Simulation summary

## monoclinic Sn2HfF8 (C2/m, monoclinic), atomically thin sheet, 2L
rVV10 results
remark: doubtful
electron effective mass m*: 3.07 m₀

## tetragonal Cs2OsO2Cl4 (I4/mmm, tetragonal)
r2SCAN+rVV10 results
electron effective mass m*: 4.97 m₀

## Ca2AgAu3Ge2S8 (P2)
BLYP results
electron effective mass m*: 0.35 m₀

## monoclinic KAl2NbO6 (C2/c, monoclinic)
DFT-LDA results
electron effective mass m*: 0.67 m₀

## rhombohedral HfTiSnS6 (R3, rhombohedral), atomically thin sheet, 1 monolayer
HSE06+D3(BJ) results
electron effective mass m*: 0.51 m₀

## tetragonal AlZrTaO6 (P42nm, tetragonal)
r2SCAN+D3(BJ)-ATM results
electron effective mass m*: 1.21 m₀

## Ba2Cu2SSe2 (P-1)
DFT (PBEsol) results
remark: doubtful: it relaxed to a cell whose proportions differ from the given one's by over 8%
electron effective mass m*: 0.29 m₀

## InPbClI2 (Cmcm), sheet, 1 layer
DFT-LDA results
electron effective mass m*: 0.46 m₀

## tetragonal Zr2Pt2GaBi (I-42d, tetragonal)
HSE06 hybrid DFT results
electron effective mass m*: 0.73 m₀

## monoclinic InGa3Se4 (P2/m, monoclinic), atomically thin sheet, 2L
PBEsol+D3(BJ) results
electron effective mass m*: 0.14 m₀

## tetragonal AgZn2GaS4 (I-42m, tetragonal)
r2SCAN meta-GGA results
electron effective mass m*: 0.19 m₀

## monoclinic FeBi2HfO6 (P21/c, monoclinic)
r2SCAN meta-GGA results
electron effective mass m*: 0.79 m₀

## Cu3ScAl2SiSe8 (P-4)
r2SCAN meta-GGA results
remark: doubtful
electron effective mass m*: 0.46 m₀

## monoclinic GaVO4 (gallium vanadate) (C2/m, monoclinic)
DFT (PBEsol) results
remark: doubtful
electron effective mass m*: 1.72 m₀

## Ga2SeS (Pm), sheet, 1 layer
r2SCAN+D3(BJ) results
remark: doubtful
electron effective mass m*: 0.45 m₀

## YBr3 (R-3), sheet, 4 layers
r2SCAN+D3(BJ) results
electron effective mass m*: 1.23 m₀